DFT results

PBEsol predicts that Ag2AlBTeSe3 (space group P1, triclinic) has a mean distance from Te to its nearest neighbour of 2.278 Å. HSE06 gives Ba2Sr2Ti2Te7Se (space group P1, triclinic) a mean distance from Te to its nearest neighbour of 2.583 Å. r2SCAN+D3(BJ) gives SbAsTe3 (space group C2/m, monoclinic) a mean distance from Te to its nearest neighbour of 2.801 Å.